Calculated properties

1. O vacancy near the interface of orthorhombic Hf0.5Zr0.5O2(100) on amorphous SiO2, 1.8 Å into the orthorhombic Hf0.5Zr0.5O2 from interface 1, total charge +2, reaction: H in the O vacancy + H on a nearby anion → the vacancy + H2: r2SCAN (remark: one path at one site in one model; may include a change elsewhere in the stack; the reactants have a lower arrangement; not checked against measurements) forward barrier 0.25 eV, reaction energy (final less initial state) -2.96 eV
2. O dangling bond backed by one Si near the interface of SiO2 on Si0.5Ge0.5(001) with the in-plane lattice constant of Si, 5.3 Å into the amorphous SiO2 from interface 1, total charge 0, reaction: O-H → bare O + H on a nearby anion: RPBE (remark: one path at one site in one model; not checked against measurements) forward barrier 2.69 eV, reverse barrier 0.39 eV, reaction energy (final less initial state) 2.30 eV
3. an O vacancy near the interface of amorphous SiO2 on monolayer MoS2, 2.5 Å into the amorphous SiO2 from interface 1, total charge 0, reaction: Si-Si + HCl → Si-Cl + H-Si: HSE06+D3(BJ) (remark: one path at one site in one model; not checked against measurements) forward barrier 0.96 eV, reverse barrier 2.98 eV, reaction energy (final less initial state) -2.02 eV
4. In-centred dangling bond with As₂O₂ back-bonding near the In-terminated InAs(001)/Al2O3 interface, 1.0 Å into the InAs from interface 1, the upper cation-terminated (001) face of InAs against Al2O3, total charge 0, reaction: In• + HF → In-F + H: r²SCAN+rVV10 (remark: one path at one site in one model; the released atom ends up bonded, not free; an end point may not be fully relaxed; may include a change elsewhere in the stack; the path dips below its start; the reactants have a lower arrangement; a carrier stays in the bands, so the reacting atoms have another charge; not checked against measurements) forward barrier 0.30 eV, reaction energy (final less initial state) -0.03 eV
5. nitrogen vacancy near the interface of (0001)-oriented GaN with Al2O3, 3.5 Å into the GaN from interface 2, the N face, (000-1), of GaN against Al2O3, total charge +2, reaction: H in the N vacancy → the vacancy + H on a nearby anion: HISS (remark: one path at one site in one model; not checked against measurements) forward barrier 2.73 eV, reverse barrier 1.51 eV, reaction energy (final less initial state) 1.22 eV
6. dangling bond of O3≡Si• type near the Si(110)/SiO2 interface, 4.3 Å into the amorphous SiO2 from interface 2, total charge 0, reaction: Si-H + H2O → Si-OH + H2: HISS (remark: one path at one site in one model; may include a change elsewhere in the stack; the reactants have a lower arrangement; not checked against measurements) forward barrier 1.02 eV, reaction energy (final less initial state) -1.28 eV
7. an O vacancy near the interface of amorphous Al2O3 on β-Ga2O3(-201), 0.7 Å into the amorphous Al2O3 from interface 2, total charge +2, reaction: H in the O vacancy + H on a nearby anion → the vacancy + H2: r2SCAN (remark: one path at one site in one model; the reactants have a lower arrangement; not checked against measurements) forward barrier 0.43 eV, reaction energy (final less initial state) 0.28 eV
8. Ga DB backed by three N atoms near the Al0.25Ga0.75N(0001)/Al2O3 interface, 0.9 Å into the Al0.25Ga0.75N from interface 1, the Ga face, (0001), of Al0.25Ga0.75N against Al2O3, total charge 0, reaction: Ga-H → bare Ga + H on a nearby anion: HSE06 (remark: one path at one site in one model; not checked against measurements) forward barrier 2.48 eV, reverse barrier 0.77 eV, reaction energy (final less initial state) 1.71 eV
9. SiO2 on Si0.75Ge0.25(001) pseudomorphic to Si, Si dangling bond (backed by two Si and one Ge, a model of the Pb1 centre) near the interface, 1.0 Å into the Si0.75Ge0.25 from interface 1, total charge 0, reaction: Si-F → bare Si + F in a nearby bond: RPBE (remark: one path at one site in one model; the bonds that change differ from those named; not checked against measurements) forward barrier 2.00 eV, reverse barrier 0.31 eV, reaction energy (final less initial state) 1.70 eV
10. an As dangling bond (backed by one Al, one Ga and one In) near the interface of Al2O3 on As-terminated In0.5Ga0.5As(001), 1.1 Å into the In0.5Ga0.5As from interface 1, the upper As-terminated (001) face of In0.5Ga0.5As against Al2O3, total charge 0, reaction: As-H + H2O → As-OH + H2: RPBE (remark: one path at one site in one model; an end point may not be fully relaxed; may include a change elsewhere in the stack; more than one step, with one saddle converged; not checked against measurements) forward barrier 1.47 eV
11. regular silicon–oxygen bond near the interface of HfO2/SiO2 on Si0.75Ge0.25(001) strained to silicon, 1.7 Å into the amorphous SiO2 from interface 1, the upper (001) face of Si0.75Ge0.25 against SiO2, total charge 0, reaction: among the atoms of Si-O + H2, a step that breaks Hf-H and H-H and forms O-H and Si-H: RPBE (remark: one path at one site in one model; a more direct path may be much lower; not checked against measurements) forward barrier 2.89 eV, reverse barrier 0.88 eV
12. regular Si-O bond near the interface of SiO2-covered polar 4H-SiC faces (model 3), 0.2 Å into the amorphous SiO2 from interface 1, the Si face, (0001), of 4H-SiC against SiO2, total charge 0, reaction: Si-O + HF → Si-F + H-O: HISS (remark: one path at one site in one model; not checked against measurements) forward barrier 0.81 eV, reverse barrier 1.67 eV, reaction energy (final less initial state) -0.86 eV
13. O vacancy near the interface of m-HfO2(001) on a-SiO2, 2.2 Å into the amorphous SiO2 from interface 1, total charge 0, reaction: among the atoms of Si-Si + NH3, a step that breaks Si-Si and N-H and forms Hf-O, Hf-N, Hf-O, Si-O and Si-H: r²SCAN+rVV10 (remark: one path at one site in one model; a more direct path may be much lower; not checked against measurements) forward barrier 0.77 eV, reverse barrier 3.08 eV
14. Ga DB backed by three N atoms near the interface of SiO2 with the polar faces of Al0.25Ga0.75N, 0.6 Å into the Al0.25Ga0.75N from interface 1, the metal face, (0001), of Al0.25Ga0.75N against SiO2, total charge 0, reaction: among the atoms of Ga-H + H2O, a step that breaks Ga-H and O-H and forms Ga-O and H-H: RPBE (remark: one path at one site in one model; a more direct path may be much lower; not checked against measurements) forward barrier 0.85 eV, reverse barrier 0.10 eV
15. nitrogen vacancy near the interface of (0001)-oriented GaN with HfO2, 0.9 Å into the GaN from interface 2, the N face, (000-1), of GaN against HfO2, total charge +2, reaction: H in the N vacancy → the vacancy + H on a nearby anion: r2SCAN (remark: one path at one site in one model; not checked against measurements) forward barrier 1.98 eV
16. a Si dangling bond (backed by three Si) near the interface of HfO2 on Si(001), 0.7 Å into the Si from interface 2, the lower (001) face of Si against HfO2, total charge 0, reaction: among the atoms of Si-H + HCl, a step that breaks Si-H, O-H and Hf-Cl and forms Si-Cl, Hf-Cl, Hf-H and H-H: r2SCAN (remark: one path at one site in one model; a more direct path may be much lower; not checked against measurements) forward barrier 1.48 eV, reverse barrier 1.64 eV
17. regular Ge-Ge bond near the GeO2/Ge(001) interface (model 2), 0.0 Å into the Ge from interface 1, total charge 0, reaction: Ge-Ge + H2O → Ge-OH + H-Ge: r2SCAN (remark: one path at one site in one model; the bonds that change differ from those named; not checked against measurements) forward barrier 1.74 eV, reverse barrier 1.00 eV, reaction energy (final less initial state) 0.74 eV
18. a Si dangling bond (backed by two Si and one O) near the interface of HfSiO4 on Si(001), 0.6 Å into the Si from interface 2, the lower (001) face of Si against HfSiO4, total charge 0, reaction: Si-H → H in one of that atom's back bonds: RPBE (remark: one path at one site in one model; the same calculation in HSE06 missed its lab check) forward barrier 1.92 eV, reverse barrier 0.03 eV, reaction energy (final less initial state) 1.89 eV
19. ordinary near-interface As–As bond in Al2O3/GaAs(001) (As-terminated substrate), 1.5 Å into the GaAs from interface 2, the lower As-terminated (001) face of GaAs against Al2O3, total charge +1, reaction: among the atoms of As-H-As, a step that breaks As-H, As-As and O-Al and forms As-As, As-Al and O-H: HSE06 (remark: one path at one site in one model; a more direct path may be much lower; an end point may not be fully relaxed; more than one step, with one saddle converged; not checked against measurements) forward barrier 2.44 eV
20. two-Si-backed N dangling-bond trap near Si3N4 on polar-face Al0.25Ga0.75N, 4.8 Å into the amorphous Si3N4 from interface 2, the N face, (000-1), of Al0.25Ga0.75N against Si3N4, total charge 0, reaction: N-H → bare N + H on a nearby anion: RPBE (remark: one path at one site in one model; not checked against measurements) forward barrier 0.09 eV, reverse barrier 0.25 eV, reaction energy (final less initial state) -0.16 eV
21. Si3≡C• dangling bond near the Al2O3/4H-SiC(0001) interface, 0.9 Å into the 4H-SiC from interface 2, the C face, (000-1), of 4H-SiC against Al2O3, total charge 0, reaction: C-H + H′2 → C-H′ + HH′: r2SCAN (remark: one path at one site in one model; the same calculation in HSE06 missed its lab check) forward barrier 1.51 eV, reverse barrier 1.51 eV, reaction energy (final less initial state) -0.01 eV
22. O vacancy near the interface of orthorhombic Hf0.5Zr0.5O2(100) on amorphous Al2O3, 0.0 Å into the amorphous Al2O3 from interface 1, total charge +2, reaction: H in the O vacancy + H on a nearby anion → the vacancy + H2: HSE06 (remark: one path at one site in one model; not checked against measurements) forward barrier 1.15 eV, reverse barrier 0.16 eV, reaction energy (final less initial state) 0.98 eV
23. intact Si-N bond near the Si3N4/Si interface on the (001) face, 1.8 Å into the amorphous Si3N4 from interface 1, total charge 0, reaction: among the atoms of Si-N + H2, a step that breaks H-H and forms Si-H, Si-H and N-H: r²SCAN+rVV10 (remark: one path at one site in one model; a more direct path may be much lower; not checked against measurements) forward barrier 1.67 eV, reverse barrier 0.54 eV
24. an O vacancy near the interface of amorphous SiO2 on rutile SnO2(101), 1.9 Å into the rutile SnO2 from interface 1, total charge +1, reaction: H in the O vacancy → the vacancy + H on a nearby anion: HSE06 (remark: one path at one site in one model; a route with other bond changes is lower; not checked against measurements) forward barrier 2.07 eV, reverse barrier 2.35 eV
25. near-interface Ge dangling bond with two Si and one Ge back-bonds at SiO2 on strain-relaxed Si0.25Ge0.75(001), 0.9 Å into the Si0.25Ge0.75 from interface 1, total charge 0, reaction: Ge• + HF → Ge-F + H: r2SCAN (remark: one path at one site in one model; the released atom ends up bonded, not free; an end point may not be fully relaxed; not checked against measurements) forward barrier 1.19 eV
26. O vacancy in the interfacial region between an amorphous Al2O3 film and the ZnO(11-20) substrate, 0.5 Å into the ZnO from interface 1, total charge +2, reaction: H in the O vacancy + H on a nearby anion → the vacancy + H2: HSE06 (remark: one path at one site in one model; the reactants have a lower arrangement; not checked against measurements) forward barrier 0.96 eV, reaction energy (final less initial state) 0.85 eV
27. As DB with three Ga back bonds near the HfO2/(110) GaAs interface, 1.2 Å into the GaAs from interface 2, the lower (110) face of GaAs against HfO2, total charge 0, reaction: As• + NH3 → As-NH2 + H: RPBE (remark: one path at one site in one model; the released atom ends up bonded, not free; more than one step, with one saddle converged; not checked against measurements) forward barrier 2.05 eV
28. a Si dangling bond (backed by two O and one Ge) near the interface of SiO2 on Ge(001), 1.1 Å into the amorphous SiO2 from interface 2, total charge 0, reaction: Si• + HCl → Si-Cl + H: r²SCAN+rVV10 (remark: one path at one site in one model; not checked against measurements) forward barrier 0.28 eV
29. germanium dangling bond with two Ge neighbors and one O neighbor, near the interface between Ge(001) and Al2O3, 0.3 Å into the Ge from interface 2, the lower (001) face of Ge against Al2O3, total charge 0, reaction: Ge-H → bare Ge + H on a nearby anion: RPBE (remark: one path at one site in one model; not checked against measurements) forward barrier 0.41 eV
30. O monovacancy near the interface of Al2O3-capped, In-terminated InP(001), 2.5 Å into the amorphous Al2O3 from interface 1, the upper cation-terminated (001) face of InP against Al2O3, total charge +1, reaction: H in the O vacancy → the vacancy + H on a nearby anion: HSE06 (remark: one path at one site in one model; not checked against measurements) forward barrier 1.64 eV, reverse barrier 0.38 eV, reaction energy (final less initial state) 1.26 eV
31. nitrogen vacancy near the interface of (0001)-oriented GaN with Al2SiO5, 6.2 Å into the GaN from interface 2, the N face, (000-1), of GaN against Al2SiO5, total charge +2, reaction: H in the N vacancy → the vacancy + H on a nearby anion: HSE06 (remark: one path at one site in one model; not checked against measurements) forward barrier 2.31 eV
32. two-Si-backed N dangling-bond trap near Si3N4 on polar-face GaN, 2.7 Å into the amorphous Si3N4 from interface 1, the Ga face, (0001), of GaN against Si3N4, total charge 0, reaction: N-H + H′2 → N-H′ + HH′: RPBE (remark: one path at one site in one model; only one step of a longer route, starting from an intermediate; not checked against measurements) forward barrier 1.23 eV, reaction energy (final less initial state) 0.00 eV